Calculations on the reaction O-[C10H23Si]* + HfCl4 → O-HfCl3* + [C10H23Si]Cl at a full inhibitor layer of (dimethylamino)dimethyl(octyl)silane (bound by SiMe2(nOct)(NMe2) + H* → SiC10H23* + C2H7N; 2.8 per nm²) on amorphous SiO$_{2}$ surface bearing 4.1 OH groups per nm² (1.45 nm² slab cell, gas phase at 10 Pa) with transition-state theory on optB88-vdW//r²SCAN+rVV10 (remark: not checked against measurements; an unconfirmed saddle; one patch of a glass that a learned potential made; the slab has a lower form; with estimated vibrations) yield a log10 of the net rate per site in s⁻¹, ignoring competing reactions (150 °C) of -19.7, a log10 of the net rate per site in s⁻¹, ignoring competing reactions (250 °C) of -16.1 and a log10 of the net rate per site in s⁻¹, ignoring competing reactions (350 °C) of -13.7.

Calculations on the reaction O-[C3H9Si]* + HfCl4 → O-HfCl3* + [C3H9Si]Cl at a full inhibitor layer of (dimethylamino)trimethylsilane (bound by SiMe3(NMe2) + H* → SiC3H9* + C2H7N; 3.1 per nm²) on hydroxylated m-HfO$_{2}$($\bar{1}$11) (2.3 terminal OH/nm², 2.3 bridging OH/nm²) (lateral cell area: 1.31 nm²) with HSE06-D3(BJ)//r²SCAN+rVV10 (remark: not checked against measurements; a higher saddle may lie on the way) yield a transition-state energy (relative to the separated reactants) of 1.81 eV and an activation barrier (from the adsorbed state) of 2.26 eV.

With r²SCAN+rVV10, we obtain for the reaction Ru(tmm)(CO)3 → Ru(tmm)(CO)2* + CO* (Ru(tmm)(CO)3 = tricarbonyl(trimethylenemethane)ruthenium) at a full inhibitor layer of 1-octanethiol (bound by OctSH → C8H17S* + ½ H2; 5.6 per nm²), less one molecule per cell, on bare TiN(100) surface (lateral cell area: 1.78 nm²) (remark: not checked against measurements; a higher saddle may lie on the way; from a constrained structure, not a true saddle; the reference layer relaxed to a lower form) a transition-state energy (relative to the separated reactants) of 2.02 eV and a shift of the transition-state energy by the inhibitor (inhibited less uninhibited surface, each at its best site) of 2.79 eV.

Calculations on the reaction [C4H6O2]H* + RuO4 → [C4H6O2]ORuO2(OH)* at a full inhibitor layer of butanoic acid (bound by nPrCOOH → C4H7O2* + ½ H2; 6.3 per nm²) on clean Ru(0001) (1.57 nm² slab cell, gas phase at 10 Pa) with transition-state theory on optB88-vdW//r²SCAN+rVV10 (remark: not checked against measurements; an unconfirmed saddle; the adsorbed precursor is ionized, so this holds only at about one per cell; with estimated vibrations) yield a log10 of the net rate per site in s⁻¹, ignoring competing reactions (150 °C) of -7.3, a log10 of the net rate per site in s⁻¹, ignoring competing reactions (250 °C) of -6.1 and a log10 of the net rate per site in s⁻¹, ignoring competing reactions (350 °C) of -5.2.

Calculations on an inhibitor layer of aniline (bound by aniline → C6H6N* + ½ H2) on W(110)-(2×1)-O (0.5 ML, threefold hollow sites) (lateral cell area: 1.70 nm²) with rev-vdW-DF2//r²SCAN+rVV10 (remark: r2SCAN+rVV10 missed its lab check on layers' densities and losses) yield a saturation coverage (until sites run out or further molecules gain over 0.6 eV less than the first) of 3.5 molecules per nm².

With r²SCAN+rVV10, we obtain for HfI4 adsorbed on a full inhibitor layer of butylphosphonic acid (bound by BuPO3H2 → PC4H10O3* + ½ H2; 5.4 per nm²), less one molecule per cell, on clean Cu(111) (lateral cell area: 1.48 nm²) (remark: the reference layer relaxed to a lower form) a shortest distance from the molecule's Hf to an inhibitor's H of 3.34 Å, a height of the precursor's Hf above the undisturbed layer's top heavy atom of 3.5 Å and a net Bader charge of the adsorbed molecule of 0.03 e.